First-principles data

r2SCAN meta-GGA predicts that Na3Ho3TeS8 (R-3m) (remark: 4f levels left out) has a hull distance of 18 meV atom⁻¹, a mass density of 4.42 g/cm3 and a spin-orbit-corrected formation energy per atom of -1.697 eV per atom. r2SCAN+U gives monoclinic Bi2ZnVO6 (Cm) a Bader partial charge averaged over Bi sites of 1.93 e, a Bader partial charge averaged over Zn sites of 1.35 e, a Bader partial charge averaged over V sites of 2.13 e and a Bader partial charge averaged over O sites of -1.22 e.